Calculated properties

Formula & Symmetry & Functional & Shear modulus [GPa] & Tensile modulus [GPa] & measured \\
\hline
Ta7V3O20 & Cmmm & DFT (r2SCAN) & 97 & 252 & - \\
Li3AlGeO5 & Pna21 & DFT (r2SCAN) & 52 & 129 & - \\
Mg2RuIrSi2 & P-4m2, #115 & DFT (r2SCAN) & 70 & 177 & - \\
SnGe2Si2 & C2/m, #12 & r²SCAN+rVV10 & 49 & 119 & - \\
gamma-cesium tin bromide & - & r²SCAN+rVV10 & 8 & 21 & - \\
SrTiN2 & P4/nmm, #129 & DFT (r2SCAN) & 56 & 148 & - \\
PdAuPbP2 & Cmcm, #63 & DFT (r2SCAN) & 23 & 64 & - \\
HfTiPd6 & P63/mmc & DFT (r2SCAN) & 90 & 234 & - \\
Nb2SiTe4 & P21/c, #14 & DFT (r2SCAN) & 19 & 46 & - \\
Ca4Ni4CrO3(PO4)(P2O7)3 & P1, #1 & r²SCAN+U & 42 & 107 & - \\
BaRh5P3 & P4/nmm, #129 & DFT (r2SCAN) & 34 & 88 & - \\
BePdSe2 & P42/mmc & DFT (r2SCAN) & 26 & 71 & - \\
Ba2C3 & Pnnm, #58 & DFT (r2SCAN) & 16 & 44 & - \\
Sr2Ho3Ir4Ge10 & P4/mbm, #127 & DFT (r2SCAN) & 59 & 150 & - \\
SrO2 & I4/mmm & r²SCAN+rVV10 & 52 & 130 & - \\
MgAl4As4Te & Cmc21 & r²SCAN+rVV10 & 32 & 84 & - \\
ZnBe3Se4 & Pmm2, #25 & r²SCAN+rVV10 & 48 & 119 & - \\
Mg2Hf & P-3m1, #164 & DFT (r2SCAN) & 33 & 84 & - \\
TaNi4Be & R3m, #160 & DFT (r2SCAN) & 112 & 289 & - \\
CaLa2Cu2Zn4 & Cmmm, #65 & DFT-PBEsol & 22 & 59 & - \\
BaSc35As25S10 & Pmmm & DFT (r2SCAN) & 59 & 146 & - \\
thallium hexafluoroantimonate & R-3, #148 & r²SCAN+rVV10 & 12 & 31 & - \\
Li2Ir2Zn3Ga & Pn-3m, #224 & DFT (r2SCAN) & 46 & 124 & - \\
CaY4Pt3 & I4/mcm, #140 & DFT (r2SCAN) & 18 & 50 & - \\
PdGeO3 & Pnma, #62 & DFT (r2SCAN) & 55 & 146 & - \\
W2MoO9 & P-1, #2 & r²SCAN+U & 47 & 118 & - \\
La3Cu3Bi4 & I-43d, #220 & r²SCAN+rVV10 & 47 & 116 & - \\
Ni2Cu49Ge6 & Cm, #8 & DFT-PBEsol & 48 & 130 & - \\
CaWO4 & I41/a & DFT (r2SCAN) & 38 & 100 & shear modulus 37.41 GPa (tetragonal, 293 K, Hill average of measured adiabatic single-crystal elastic constants), Young's modulus 96 GPa \\
Ba2CaPd3O6 & Fmmm, #69 & r²SCAN+rVV10 & 30 & 80 & - \\
Ca2Ru3O8 & R-3m & DFT (r2SCAN) & 48 & 130 & - \\
K3ScF6 & Ia-3, #206 & DFT (r2SCAN) & 14 & 36 & - \\